First-principles data

crystal	space group	system	functional	remark	result
near-interface Zr-O bond in monoclinic ZrO$_{2}$(001) on a-SiO$_{2}$	-	0.3 Å into the monoclinic ZrO2 from interface 1, total charge 0, reaction: Zr-O + H2 → Zr-H + H-O	r²SCAN	one path at one site in one model; not checked against measurements	initial-state energy, E$_{IS}$, with the lone neutral site and H$_{2}$ in the gas phase as the energy zero 0.00 eV; transition-state energy, E$_{TS}$, with the bare neutral site and H$_{2}$ in the gas phase as the energy zero 1.66 eV; final-state energy, E$_{FS}$, with the bare neutral site and H$_{2}$ in the gas phase as the energy zero 1.14 eV
RhCl(CO)$_{2}$ + CH$_{3}$CH$_{2}$OH → Rh(CH$_{3}$CH$_{2}$O)(CO)$_{2}$ + HCl TS (protolysis, gas phase)	-	singlet-state reaction	ωB97X-D3(BJ)	-	distance between the Rh and Cl atoms of the bond being broken 3.07 Å; Rh-Cl Mayer bond order (breaking bond) 0.22; distance between the H and O atoms of the bond being broken 1.23 Å; H-O Mayer bond order (breaking bond) 0.40; Rh-O distance (forming bond) 2.05 Å; MBO(Rh···O) for the bond being formed 0.42
amorphous Ga-Zn oxide (Ga:Zn = 2:1)	-	O atom (bonded to 1 Ga and 2 Zn at 1.83 to 1.95 Å), defect-free, quenched sample 8	HSE06 on r2SCAN geometries	such values missed their lab check; a learned potential made the glass	C_Q(¹⁷O) 5.35 MHz
monoclinic (P21/c) ZrO2 with Gd on 12.5% of the cation sites and compensating vacancies on 3.12% of the O sites	-	clamped to the polar phase's (001) plane at +2% biaxial strain, in its own lowest orientation, one quasi-random Zr28Gd4O62 cell	HSE06 on r2SCAN+rVV10 geometries	not checked against measurements; 4f levels left out	calculated energy gap (counting any defect levels) 5.10 eV
amorphous Zr2Al2O7	-	one N2 molecule, at one cell's bottleneck, in a ring of 3 Al, 2 Zr and 5 O atoms, centred 0.52 Å from the nearest atom of the undisturbed glass, closest contact N to O 2.16 Å	r2SCAN on r2SCAN+rVV10 geometries	not checked against measurements; a learned potential made the glass; bonds of the glass change; for the intact gas, which may also react with the glass	percolation barrier for permeation through the glass, measured from the free gas 4.55 eV; E$_{a}$ for diffusion (highest transition state on the easiest route through the glass vs. the most stable site) 3.30 eV
amorphous ternary oxide containing indium and zinc in a mole ratio of 1 to 2	-	Zn atom (bonded to 4 O; 3.90 Å from the defect) at an O vacancy with one H 4.2 Å away (charge -1; as H on metal; the missing O was bonded to 2 In and 2 Zn; the metals nearest to the vacant site are In at 1.6 Å, Zn at 2.0 Å, Zn at 2.5 Å, In at 3.1 Å and Zn at 3.3 Å)	LAK on r2SCAN geometries	such values missed their lab check; a learned potential made the glass; it may ionize in a larger cell; metals trap two of the electrons, and in HSE06 such forms are almost never as stable as charge +1	⁶⁷Zn NMR quadrupolar coupling parameter C_Q 17.0 MHz
HfZrO$_{4}$	Pc	W–O complex ($\mathrm{W_{Hf}}$–$\mathrm{O_{i}}$), polar orthorhombic phase, Hf and Zr in alternate (001) planes, charge -1, spin 1/2, about C1 symmetry, nucleus: Hf with 7 O at 2.07 to 2.26 Å, 3.6 Å from the atom with the most spin	DD-PBE0 on HSE06 geometries	-	N↑ − N↓ in the atom's Voronoi cell 0.005 electrons
Pca2₁ HfO$_{2}$ with Sr on 6.25% and Mo on 6.25% of the cation sites	-	0 GPa, Hf$_{28}$Sr$_{2}$Mo$_{2}$O$_{64}$ quasirandom supercell, single configuration	r2SCAN+rVV10	-	average effective coordination number of Sr 6.8; mean bond length around Sr 2.385 Å; average effective coordination number of Hf 6.6; mean bond length around Hf 2.128 Å; average effective coordination number of Mo 5.9; mean bond length around Mo 1.954 Å
bare (010) surface of β-Ga$_{2}$O$_{3}$	-	band of the umbrella of CH3 bonded to N (mixed with the antisymmetric deformation of CH3 bonded to Si; 2 modes per cell) at the reacting site after the step SiMe3(NMe2) → SiMe3* + NMe2*, cell covering 1.4 square nanometres	r2SCAN+rVV10	not checked against measurements; the product may have lower forms	per-cell infrared absorption intensity for light polarized normal to the surface 0.2 km/mol
a-In–Ga–Zn–O with cation ratio In:Ga:Zn = 4:1:1	-	O atom (bonded to 3 In and 1 Ga; to 4 In and 1 Ga without the defect; 2.55 Å from the defect) at an O vacancy holding two H (charge +2; as one H on metal and a hydroxyl; the missing O was bonded to 3 In; nearest metals In at 2.1 Å, In at 2.1 Å, In at 2.2 Å, In at 3.0 Å and In at 3.5 Å)	HSE06 on r2SCAN geometries	such values missed their lab check; a learned potential made the glass; the structure isn't a minimum in HSE06	C_Q(¹⁷O) 2.96 MHz
reaction SiH3Cl* → SiH3* + Cl* on Si-terminated MnP-type RhSi(011) (axes b < a < c) precovered with 8.8 Cl per nm²	-	1.58 nm² of surface per periodic cell	harmonic transition-state theory on optB88-vdW//rev-vdW-DF2	the same calculation in rev-vdW-DF2 missed its lab check on clean surfaces' barriers	decadic logarithm of the forward rate coefficient in s⁻¹ at 200 °C -5.3; decadic logarithm of the forward rate coefficient in s⁻¹ at 300 °C -2.3; decadic logarithm of the forward rate coefficient in s⁻¹ at 400 °C -0.2; log₁₀(k_−1/s⁻¹), reverse step, per site with θ = 1 for each reacting adsorbate, T = 300 °C -0.7; log10 of the unblocked reaction probability per gas-surface encounter at 300 °C (no blocking by the layer) -14.8
polar o-HfO$_{2}$ with 6.25% of the cations replaced by Ba and 3.12% of the O sites left vacant as compensation	-	(111) film, ε$_{xx}$ = ε$_{yy}$ = 0%, single SQS cell (Hf$_{30}$Ba$_{2}$O$_{62}$)	DFT-LDA	not checked against measurements	lattice parameter a 5.227 Å; lattice parameter b 4.970 Å; c 5.051 Å